DFT results

compound  case  theory  remark  on-site force constant of Ru along the softest direction [eV/Å²]  on-site IFC of Ru (intermediate axis) [eV/Å²]  on-site spring constant k_max of ruthenium in the direction of greatest stiffness [eV/Å²]
4H-SiC  substitutional Ru on the C site (RuC), polytype 4H, cubic (k) C lattice site, charge state 0  HSE06  from a small supercell, whose images affect the defect strongly; rough, as it relaxed to another structure than r2SCAN's; that move may be an artifact of one k-point  23.7  23.7  31.1